r2SCAN+U predicts that SrV(PO4)2 in C2/m has a mean electron effective mass of 7.10 electron masses.
r2SCAN+rVV10 gives PaLiCs2Se4 in P2/m, #10 a mean electron effective mass of 8.20 electron masses.
r2SCAN+U gives diuranium pentoxide in C2/c, #15 a mean electron effective mass of 2.90 electron masses.
r2SCAN+rVV10 predicts that HgPbBaO2Br2 in Cm, #8 has a mean electron effective mass of 0.84 electron masses.
r2SCAN meta-GGA gives ZnCuSi2O6 in C2/c, #15 a mean electron effective mass of 15.00 electron masses.
r2SCAN meta-GGA gives CdPbSrO4 in P2/m, #10 a mean electron effective mass of 0.29 electron masses.
r2SCAN+rVV10 predicts that Os2OF8 in C2/m has a mean electron effective mass of 6.60 electron masses.
r2SCAN+rVV10 gives RbNdSe4 in P4/nbm a mean electron effective mass of 0.50 electron masses.